First-principles data

Q: What does HISS give for HfCr2 (Fd-3m)?
A: The near-Fermi-level density of states (DOS, window half-width ≈ 0.2 eV) is 0.351 states/eV per atom.

Task: estimate the rSCAN result for MgCuPd2 intermetallic (P4/mmm, #123) (in the MgPtPd2 lattice).
Answer: near-Fermi-level density of states (DOS, window half-width ≈ 0.2 eV) 0.388 states/eV per atom and mean Fermi velocity ⟨vF⟩ 6.967 10⁵ m/s

Q: What does GGA-PBEsol give for TaMn4Ru (F-43m) (+1% biaxial strain in the (111) plane)?
A: The near-Fermi-level density of states (DOS, window half-width ≈ 0.2 eV) is 0.973 states/eV per atom, the total energy per atom referenced to zero strain is 3.953 meV per atom and the mean biaxial stress (tension positive) is 5.176 GPa.

Q: What does optB88-vdW give for NbRu3RhAl3 (Amm2)?
A: The near-Fermi-level density of states (DOS, window half-width ≈ 0.2 eV) is 0.312 states/eV per atom.

Task: estimate the LAK result for CoGe2 (cobalt germanide) (Fm-3m, #225).
Answer: near-Fermi-level density of states (DOS, window half-width ≈ 0.2 eV) 0.449 states/eV per atom and mean Fermi velocity ⟨vF⟩ 6.354 10⁵ m/s

Q: What does r2SCAN meta-GGA give for W3Ru (Pm-3n)?
A: The near-Fermi-level density of states (DOS, window half-width ≈ 0.2 eV) is 0.996 states/eV per atom, the Voigt–Reuss–Hill shear modulus is 140.5 GPa, the E_VRH is 367.9 GPa, the stiffness matrix element C11 is 619.1 GPa, the stiffness matrix element C12 is 173.5 GPa and the stiffness matrix element C44 is 102.2 GPa.

Q: What does HSE03 give for BaCu2As2 (barium copper arsenide) (P4/nmm, #129) (shear strain of +1.2% between the [001] and [100] directions)?
A: The near-Fermi-level density of states (DOS, window half-width ≈ 0.2 eV) is 0.332 states/eV per atom, the total energy per atom referenced to zero strain is 0.515 meV per atom and the shear component of the stress tensor is 0.690 GPa.

Q: What does GGA-PBEsol give for Hf2RhCu3 (P4mm) (at 4 GPa)?
A: The near-Fermi-level density of states (DOS, window half-width ≈ 0.2 eV) is 0.499 states/eV per atom.